Calculated properties

| Compound | System | Theory | Remark | Log10 of the rate of crossing the barrier in s⁻¹ (from the gas at 1 Torr, per free site, 100 °C) | Log10 of the rate of crossing the barrier in s⁻¹ (from the gas at 1 Torr, per free site, 200 °C) | Log10 of the rate of crossing the barrier in s⁻¹ (from the gas at 1 Torr, per free site, 300 °C) | Log10 of the rate of crossing the barrier in s⁻¹ (from the gas at 1 Torr, per free site, 400 °C) | Log10 of the rate constant of crossing the barrier in s⁻¹ (from the adsorbed state, 100 °C) | Log10 of the rate constant of crossing the barrier in s⁻¹ (from the adsorbed state, 200 °C) |
|---|---|---|---|---|---|---|---|---|---|
| (2×1) dimer reconstruction of silicon (100) bearing one chemisorbed hydrogen atom on each dimer atom | reaction Si-H* + SiH3(NSi2H6) → Si-SiH3* + disilazane (ligand exchange on a hydrogen-ended surface), 1.18 nm² surface cell | transition-state theory on HSE06-D3(BJ)//r2SCAN+rVV10 | not checked against measurements | -13.3 | -10.5 | -8.6 | -7.3 | -9.1 | -4.6 |